Sr3Mg2Zn7 (C2/m) was studied in r²SCAN+SOC, where its mean density of states in a window of roughly ±0.4 eV centred on E_F equals 0.475 states/eV per atom.